Computed values

InGaAsP (R3m), (11-20) surface
functional: band alignment in G0W0 (on r2SCAN's bands)
ionisation energy by G0W0: 5.46 eV
electron affinity by G0W0: 4.68 eV
barrier for holes from CdTe by G0W0 at the most stable face: -0.83 eV
limiting barrier from CdTe by G0W0: -0.83 eV
barrier for electrons from CdTe by G0W0 at the most stable face: -0.19 eV

CdZnTe2 (I-42d), (110) surface
functional: band alignment in G0W0 (on r2SCAN's bands)
ionisation energy by G0W0: 6.24 eV
electron affinity by G0W0 at the most stable face: 4.18 eV